Simulation summary

Compound  Symmetry  Case  Functional  Remark  Result
MgZnSe2  P-4m2  Pd on Zn's site, an ordered alloy  r2SCAN+rVV10  the spin is unsure  m_loc(Pd), q = -1, PAW-sphere projection 0.58 μB
RuAl(110) (clean surface)  -  surface Ru atom (bonded to 6 Al and 4 Ru, and to 2 C of the adsorbate; 0.2 Å above the adsorbate-free surface's top heavy atom; one of 2 alike) beside intact adsorbed RuCp2, coverage 1.00 per nm²  PBEsol ΔSCF on r2SCAN+rVV10 geometries  its lab check passed, but had no case like this; partly dissociated, with a bond stretched by over 18%; its calibration, in a metal, may not carry over; at best metastable, as a reacted form is lower  Ru 3d5/2 core-level binding energy (CLBE, Fermi-level reference, aligned to one measured peak) 278.96 eV
aminated (001) surface of monoclinic HfO₂ with 3.8 bridging NH₂ and 3.8 bridging OH groups per nm²  -  surface N atom (bonded to 2 H, O and Hf; donating an H bond to F; 0.2 Å above the adsorbate-free surface's top heavy atom) beside reacted ClF3 (split into ClF (with no bond to the surface) and 2 × F (on Hf)), coverage 0.95 per nm²  HSE06 ΔSCF on r2SCAN+rVV10 geometries  its lab check passed, but had no case like this; the surface is metastable, as it has a lower form; other products may be lower; less sure, as electrons probably drifted into a level that the hole pulls down  binding energy Eb of the nitrogen 1s level with respect to the vacuum level of the surface without adsorbates (calibrated to one measured line) 405.83 eV
InAs  F-43m  in compression along [111], other stresses relaxed  DFT (r2SCAN)  -  ε_trans (⊥ load, ⊥ [1-10]) at ε_axial = −12% 3.3 %; ε_trans (⊥ load, ⊥ [1-10]) at ε_axial = −14% 4.0 %; ε_trans (⊥ load, ⊥ [1-10]) at ε_axial = −16% 4.7 %; ε_trans (⊥ load, ⊥ [1-10]) at ε_axial = −18% 5.4 %
antipolar Pbca-ZrO₂ with 6.25% of the host cations replaced by strontium and 6.25% by tungsten  -  stress-free, one quasi-random Zr28Sr2W2O64 cell  DFT (r2SCAN)  not checked against measurements  calculated electronic band gap (counting any defect levels) 2.8 eV
polar orthorhombic (Pca21) Hf0.5Zr0.5O2 with C on 1.56% of the anion sites and compensating vacancies on 1.56% of the O sites  -  stress-free, one quasi-random Hf16Zr16CO62 cell, uniform polarization reversal through the tetragonal structure  DFT (PBEsol)  the same calculation in r2SCAN+rVV10 missed its lab check; real films switch at far lower fields  intrinsic coercive field from the maximum slope of the switching path, forward 10.0 MV/cm; homogeneous-switching coercive field from the path's steepest slope, backward 8.6 MV/cm
the reaction Co(CO)4* + O* → Co(CO)3* + CO2* on Co(0001)  -  -  RPBE//rev-vdW-DF2  this method puts whole depositions too far uphill; a ligand is bound by another atom than usual  ΔrE for separately adsorbed species 0.03 eV
diamond cubic Si  -  lithium-vacancy pair (Liᵢ–V_Si), charge +1, spin 1, about C3v symmetry, nucleus: Si with 3 Si at 2.32 to 2.35 Å and 1 Li at 2.48 Å, with the most spin, mean of 3 alike  hybrid DFT (HSE06)  the isotropic part lacks core polarization  ²⁹Si Fermi contact term -45.0 MHz; axial component b of the ²⁹Si hyperfine tensor (A∥ = a + 2b) -24.2 MHz
rutile GeO2 (P42/mnm) with Hf on 2.08% of the Ge sites (7.5×10²⁰ cm⁻³)  -  periodic array of neutral dopants, at the undoped r2SCAN lattice, no spin-orbit coupling  LAK on r2SCAN geometries  not checked against measurements  scattering potential of the dopant for conduction electrons (product of cell volume and r.m.s. matrix element, wave vector change 0.62 Å⁻¹, 1.07 eV from the band edge) 17 eV Å³
gaseous ZnH(iPr)  -  name: hydrido(isopropyl)zinc  G0W0@ωB97X-D3(BJ)//ωB97X-D3(BJ)  not checked against measurements  binding energy of occupied level 8, counted from the highest, with levels of like energy grouped 16.8 eV; binding energy of occupied level 9, counted from the highest, with levels of like energy grouped 16.9 eV; binding energy of occupied level 10, counted from the highest, with levels of like energy grouped 19.0 eV; binding energy of occupied level 11, counted from the highest, with levels of like energy grouped 22.2 eV; binding energy of occupied level 12, counted from the highest, with levels of like energy grouped 24.5 eV
fluorinated α-Al₂O₃(0001), θ(F) = 15.3 nm⁻²  -  ligand transfer F* + AlCl2(CH3) → Cl* + AlFCl(CH3), which hands Cl to a top Al atom (originally bonded to 3 O and 3 F), 1.37 nm² cell  ωB97M-V//r2SCAN+rVV10  r2SCAN+rVV10 missed its lab check on barriers; a surface atom is also pulled from its site  activation barrier relative to the adsorbed state 1.40 eV; transition state energy with respect to the separated reactants 0.98 eV; backward barrier from the adsorbed product state 0.27 eV
TiN  Fm-3m  open ledge along [11-2] on the (111) surface terminated by the Ti layer, unreconstructed, one layer high, from the vicinal (153) surface with terraces 4.5 Å wide, lowest-energy edge termination in PBEsol at midway chemical potentials, whose least coordinated atom is Ti with 3 neighbours, with 1 more N atom per period than the crystal and its terraces would have  DFT (PBEsol)  -  decrease in step formation energy per step period upon structural relaxation 645 meV; excess broken bonds over the flat terrace per repeat unit of the step edge (bond length ≤ 2.53 Å) 0.00; period along the step edge 5.16 angstrom; ledge height 2.43 angstrom
elementary step HBr* → Br* + H* on the Al-terminated Al₃Ti(110) surface bearing 8.6 pre-adsorbed Br per nm²  -  1.4 nm² cell  harmonic transition-state theory on r2SCAN+rVV10//rev-vdW-DF2  the same calculation in rev-vdW-DF2 missed its lab check on clean surfaces' barriers; the surface itself rearranges; the layer rearranges into a lower form than its reference; the layer has a lower arrangement that the search missed; counts from the reactant's rearranged layer; may include a further rebuilding of the surface  log10(k1/s⁻¹), forward step, T = 200 °C 1.8; log10(k1/s⁻¹), forward step, T = 300 °C 3.5; log10(k1/s⁻¹), forward step, T = 400 °C 4.6
Mn/Au(111) (single adatom, 3% biaxial compression)  -  -  r2SCAN+rVV10  not checked against measurements; the adatom is metastable, as it's lower once it enters or rearranges the surface  lowest hopping diffusion barrier 0.045 eV
Pca2₁ HfO₂ with Al on 6.25% and W on 3.12% of the cation sites  -  stress-free, one quasi-random Hf29Al2WO64 cell, uniform polarization reversal through the tetragonal structure  DFT (r2SCAN)  the same calculation in r2SCAN+rVV10 missed its lab check; the tetragonal structure is distorted; real films switch at far lower fields  intrinsic coercive field from the maximum slope of the switching path, forward 10.1 MV/cm; homogeneous-switching coercive field from the path's steepest slope, backward 9.8 MV/cm
In-Ga-Zn oxide (amorphous, 1:3:2 metal atomic ratio)  -  O atom (neighbours Ga at 1.84 Å (which has 4 O), Ga at 1.87 Å (4 O), In at 2.15 Å (5 O)), defect-free, quenched sample 6, 1 eV broadening, energy scale calibrated to ZnO's measured peak  LAK with a full core hole on r2SCAN geometries  not checked against measurements; a learned potential made the glass  peak absorption cross section at the oxygen K edge (1st peak out of 2) 1.17 Mb; O K-edge XANES peak height (absolute cross section, 2nd of 2 peaks) 1.02 Mb